clean Au(111), ordered monolayer of the alkyne C10H18 (R-C≡CH → RCC* + ½ H2, R = octyl), 4.58 molecules per nm², 1 per cell by BEEF-vdW on rev-vdW-DF2 geometries (remark: not checked against measurements; without the herringbone reconstruction) → monolayer formation energy per molecule from the uncoated substrate and the vapor (negative values favorable) 0.20 eV, Φ$_{bare}$ 5.34 eV
isolated neutral Y–Rh atom pair, lowest electronic state found, spin-unrestricted by scalar-relativistic r2SCAN → net number of unpaired electrons at 0.9 Å 0.00, net number of unpaired electrons at 1 Å 0.00, net number of unpaired electrons at 1.1 Å 0.00, net number of unpaired electrons at 1.2 Å 0.00, net number of unpaired electrons at 1.3 Å 0.00, net number of unpaired electrons at 1.4 Å 0.00